First-principles data

Within DFT-HSE06, ordered Ba₀.₅Sr₀.₅Zn₂O₃ in C2/m is found to have a calculated E_gap of 2.86 eV.
Within HSE06@PBE, BeK₄AsP in R3m is found to have a calculated E_gap of 1.65 eV.
half-Heusler NbIrGe in F-43m was studied in DFT-HSE06, where its calculated E_gap equals 1.29 eV.
PdNiRh₄Hf₂ in Cmmm was studied in DFT-PBEsol, where its calculated E_gap equals 0.00 eV.
Within AM05, SnTe₂ in Pa3̄ is found to have a calculated E_gap of 0.00 eV.
Within DFT-PBEsol, Sc₂LuLa₃O₉ in P3m1 ((0001) in-plane biaxial strain of -3%) is found to have a calculated E_gap of 2.78 eV.
Ga5As2Sb3 in I-4m2 (+2.4% uniaxial strain along [110], other dimensions held) was studied in GAM, where its calculated E_gap equals 0.00 eV.
TaRb₂Br₆ in Fm3̄m (at the lattice parameters of Cs₂TaBr₆) was studied in DFT-HSE06, where its calculated E_gap equals 0.00 eV.
Within r²SCAN+SOC, La5Ag4Sn in P4/mmm (+1.12% shear strain between [110] and [001]) is found to have a calculated E_gap of 0.00 eV.
Measurements on Sc2O3 (bixbyite, Ia-3) find a band gap of 6.3 eV. Sc₂O₃ in R3̄ was studied in HSEsol, where its calculated E_gap equals 5.87 eV.
ordered NaBr₀.₅I₀.₅ in Imma was studied in DFT-r2SCAN, where its calculated E_gap equals 4.26 eV.
MnIr in P4/mmm ((001) in-plane biaxial strain of +1.5%) was studied in HISS, where its calculated E_gap equals 0.00 eV.
In the lab, Mn0.5Cd0.5S (alloy) shows an optical gap of 2.24 eV (powder, direct-gap plot, (αhν)^2, diffuse reflectance Tauc plot). CdMnS2 in Cm was studied in DFT-HSE06, where its calculated E_gap equals 2.72 eV.
Within DFT-HSE06, GaAl₂Zn₃Co₆ in Cmmm (at the lattice parameters of Ir₆Zn₃Al₂Ga) is found to have a calculated E_gap of 0.00 eV.
monoclinic ScOF in P2₁/c ((001) in-plane biaxial strain of +1%) was studied in DFT (LDA), where its calculated E_gap equals 4.33 eV.
Within DFT-PBEsol, Ti₃Sr₂BaO₉ in P3̄m1 ((0001) in-plane biaxial strain of +2.4%) is found to have a calculated E_gap of 1.60 eV.
Within evGW0@r²SCAN, GaHg₂NaS₄ in Ama2 is found to have a calculated E_gap of 1.47 eV.
ordered CsCaP₀.₅As₀.₅ in Pmma was studied in DFT-HSE06, where its calculated E_gap equals 2.26 eV.
Within DFT-r2SCAN, VIn₃O₇ in R3m ((0001) in-plane biaxial strain of -2%) is found to have a calculated E_gap of 3.19 eV.
As measured, Kr (solid, Fm-3m) at ambient pressure has a band gap of 11.7 eV (from Wannier series limit, n=2 and 3 lines, optical exciton series). Kr in Fm3̄m (at a pressure of 3 GPa) was studied in HSE06+D3, where its calculated E_gap equals 8.94 eV.
In the lab, unstrained Ce2PdIn8 (P4/mmm) shows a band gap of 0 eV (a metal, no gap). Ce2PdIn8 in P4/mmm (+1.5% uniaxial strain along [100]) was studied in DFT-r2SCAN, where its calculated E_gap equals 0.00 eV.
Within PBEsol+D3(BJ), SrSb₄O₆Br₂ in I4/mmm ((001) in-plane biaxial strain of +0.75%) is found to have a calculated E_gap of 0.00 eV.
Within DFT-PBEsol, Cr₂HfN in Cmmm is found to have a calculated E_gap of 0.00 eV.
Within HSE06+D3, ZnAs₂Te in R3m ((0001) in-plane biaxial strain of +1%) is found to have a calculated E_gap of 0.91 eV.